Calculated properties

When a surface Ru atom (bonded to O and 9 Ru, and to O of the adsorbate; 1.1 Å below the adsorbate-free surface's top heavy atom; one of 4 alike) beside reacted O3 (split into O (on Ru) and O2 (on Ru)) on Ru(0001) with one hcp-bound O atom per four top-layer Ru atoms (2×2 periodicity) (coverage 0.99 per nm²) is calculated with r2SCAN+rVV10 (remark: other products may be lower), the interatomic distance between bonded Ru and O atoms is 2.03 Å, the Ru-Ru bond length (min) is 2.56 Å, the longest Ru–Ru bond length is 2.87 Å and the r(Ru_surf–O_ads) is 2.10 Å.